Calculated properties

* TeSe2 (C2), at 600 K: r2SCAN+rVV10 median vg (heat carriers, lowest-κ direction) 0.94 km/s, median phonon scattering time for heat-carrying modes in the direction of poorest heat conduction 4.6 ps
* MgZrCl6 (P-31c, #163), absolute temperature 300 K: r2SCAN+rVV10 median vg of heat-carrying phonons along the κ_max direction 1.8 km/s, median lifetime of heat-carrying phonons along the direction of highest thermal conductivity 6.8 ps
* LaBiO2Te (I4mm, #107), absolute temperature 300 K: r²SCAN median vg (heat carriers, lowest-κ direction) 1.3 km/s, median phonon scattering time for heat-carrying modes in the direction of poorest heat conduction 4.9 ps
* Y2NBr2Cl (C2/m), at 300 K: r2SCAN+rVV10 median vg of heat-carrying phonons along the κ_max direction 1.9 km/s, median lifetime of heat-carrying phonons along the direction of highest thermal conductivity 9.9 ps